Simulation summary

DFT (LDA) run on orthorhombic Ba2RhPdSn4 in Amm2 finished: D(E) averaged from about 0.2 eV below to about 0.2 eV above EF = 0.458 states/eV per atom
hybrid DFT (HSE06) run on orthorhombic LuGe3 in Cmcm, on the lattice of TiGe3 finished: D(E) averaged from about 0.2 eV below to about 0.2 eV above EF = 0.249 states/eV per atom